First-principles data

When one impact of a neutral 35 eV Ar atom on Si(100)-2×1 fully covered by F-Si-Si-F dimers (θ = 0°, impact point 0.1 Å from the topmost atom, F, trajectory 0.11 Å from F sitting 1.5 Å above the top and 0.60 Å from top-level Si, T = 0 K, at the instant of maximum force on the projectile) is calculated with r2SCAN+rVV10 on r2SCAN geometries (remark: not checked against measurements; one trajectory, not a mean), the potential energy change ΔE_pot from the resting slab and far-off projectile is 15.86 eV.